At the DFT-HSE06 level, Mn₉Si₂Ge in P3̄m1 shows a near-Fermi-level density of states (DOS, window half-width ≈ 0.4 eV) of 0.554 states/eV per atom, a spin polarisation of the electronic states near the Fermi level of -54.76 % and a highest spin moment of any atom of 4.337 μ_B.